r²SCAN predicts that interstitial N in a stack with an a-Al2O3 dielectric and Mo(110) top and bottom electrodes (N = 8.9×10¹³ cm⁻², 1.3 Å from the electrode's outermost plane at interface 1) (remark: one site in one model; not checked against measurements) has an E^f at E_F of the metal electrode, vs. N2 molecules of -1.74 eV. HSE06 gives an extra O atom at an interstitial site in a stack of amorphous HfO2 between TiN(001) electrodes (at a depth of 3.2 Å into the electrode from interface 1, 8.6×10¹³ cm⁻²) (remark: one site in one model; not checked against measurements) an E^f at E_F of the metal electrode, vs. O2 molecules of 1.66 eV. HSE06 predicts that a V_O in a stack of (010) m-HfO2 between Pt(111) electrodes (in monoclinic HfO2, 7.1 Å from the outermost electrode layer at interface 1, site with 3 Hf nearest neighbours, areal density 9.4×10¹³ cm⁻²) (remark: one site in one model; includes a wider rearrangement of the stack; a lone defect's would differ; includes a false magnetism of the electrode; far spins add noise; not checked against measurements) has an E^f at E_F of the metal electrode, vs. O2 molecules of 4.91 eV, an E_scav(O), this site → interstitial in the electrode interior (negative = exothermic) of 6.07 eV and a ΔE(O: this site → nearer interface), negative if favorable of 2.71 eV. r²SCAN predicts that La on Al's site in a stack of amorphous Al2O3 between TiN(001) electrodes (distance 3.0 Å to the electrode's outermost atomic plane, interface 1, bonds to 4 O, 8.6×10¹³ cm⁻²) (remark: one site in one model; includes a wider rearrangement of the stack; not checked against measurements) has a formation energy at the electrode's Fermi level (against double hcp La and fcc Al) of -0.60 eV.